| crystal | case | theory | remark | shortest nonbonded W···N distance between adsorbate W and surface N [Å] | largest Δr(W–F) upon adsorption [Å] |
|---|---|---|---|---|---|
| WF$_{6}$ on AlN(0001), top Al atoms three-quarters NH$_{2}$-terminated and one-quarter NH$_{3}$-terminated | adsorbed as the whole molecule, 1.00 per square nanometre | r2SCAN+rVV10 | the gap nearly closes, so it's sensitive to the cell and method; the slab has an unscreened polarization field | 3.80 | 0.008 |